DFT results

At the DFT-r2SCAN level, a (031) slab of orthorhombic In3Ir2TiHf2 (Amm2) (top layer Ir, then Ir and Hf) shows a WF of 4.71 eV.

At the r2SCAN+U+rVV10 level, triclinic WCsH2Cl8 (P-1) shows a volume of 24.7 Å³/atom.